Calculated properties

Task: estimate the r²SCAN result for an O atom (bonded to 2 Ga and 1 Zn; 3.67 Å from the defect) at interstitial H (charge -1; as H on metal; nearest metals In at 1.7 Å, Ga at 2.7 Å, Zn at 3.0 Å, Zn at 3.3 Å and Ga at 3.5 Å) in reduced-density amorphous InGaZnO4 (ρ = 5.24 g cm⁻³) (remark: such values missed their lab check; a learned potential made the glass; usually not the lowest form at this charge).
Answer: quadrupole coupling C_Q of ¹⁷O 4.89 MHz and field-gradient asymmetry η 0.71

Task: estimate the HSE06 on r2SCAN geometries result for an In atom (bonded to 6 O; 3.45 Å from the defect) at an O vacancy holding two H (charge 0; as two H on metals; the missing O was bonded to 3 In; nearest metals In at 2.1 Å, In at 2.1 Å, In at 2.1 Å, Ga at 3.2 Å and Zn at 3.7 Å) in amorphous 1:2:1 indium-gallium-zinc oxide (remark: such values missed their lab check, which had only other elements; a learned potential made the glass).
Answer: quadrupole coupling C_Q of ¹¹⁵In 169 MHz

Q: What does r2SCAN+rVV10 give for Ruddlesden-Popper Ba2HfO4 ((001) film at -2% biaxial strain, space group I4/mmm) (remark: not checked against measurements)?
A: The mean bond length of Ba is 2.842 Å, the shortest bond of Ba is 2.663 Å, the effective coordination number of Ba is 8.8, the largest displacement of Ba from its ideal site is 0.09 Å, the mean bond length of Hf is 2.059 Å and the shortest bond of Hf is 2.035 Å.

Q: What does harmonic transition-state theory on RPBE//rev-vdW-DF2 give for the reaction Al(N(CH3)2)2Br* → Al(N(CH3)2)Br* + N(CH3)2* on Al-terminated Al3Ti(110)?
A: The log10 of the forward rate constant in s⁻¹ (200 °C) is 4.6, the log10 of the forward rate constant in s⁻¹ (300 °C) is 6.1, the log10 of the forward rate constant in s⁻¹ (400 °C) is 7.2, the log10 of the backward rate constant in s⁻¹ (300 °C, per site at unit coverages) is 3.9 and the log10 of the reaction probability per collision from the gas (300 °C) is -2.8.

Task: estimate the ωB97M-V/SMD//B3LYP-D4 result for the reaction of the HfO2 model cluster Hf(OH)3-OHf(OH)3 with two molecules of HF in water that breaks the Hf–O bond (with 3 extra waters treated explicitly, 1 mol L⁻¹ preassembled etchant, metal first coordinates the incoming group) (remark: this method missed its lab check; the metal has fewer neighbors than in many solids, so may react far more easily than its film; the metal may hold too few waters; ωB97M-V's barriers on metals are below measured ones; forms with a further bridge, which can be much lower, were left out).
Answer: Gibbs energy barrier at 25 °C (largest rise from the reactants or any minimum reached first) 61.1 kJ/mol and log10 of the Eyring rate per bond in s⁻¹ (25 °C, 1 mol/L of preassociated etchant) 2.1

Q: What does r2SCAN ΔSCF on r2SCAN+rVV10 geometries give for a surface Cl atom (bonded to 2 Hf; 0.5 Å below the surface's top heavy atom; one of 6 alike) of chlorinated monoclinic HfO2(-111), with 2.3 terminal Cl and 6.9 bridging Cl per nm² (remark: its lab check passed, but had no case like this)?
A: The core-level Cl 2p3/2 binding energy (from the vacuum level, calibrated to one measured line) is 204.99 eV.

Task: estimate the ωB97M-V//r2SCAN+rVV10 result for SiMe3Cl adsorbed on hydroxylated bixbyite Y2O3(111), with 3.1 bridging OH per nm² (coverage 0.52 per nm², reacted: split into SiC3H9 (on O) and Cl (on Y), 1 Si-Cl bond opened) (remark: not checked against measurements; other products may be lower).
Answer: reactive adsorption energy from the gas (negative if exothermic) -3.20 eV

Q: What does RPBE//rev-vdW-DF2 give for the reaction Ir(CH2CCH2)(CO)3* → Ir(CO)3* + CH2CCH2* on Ir(111) (remark: this method puts whole depositions too far uphill)?
A: The reaction energy (each species adsorbed separately) is -0.48 eV.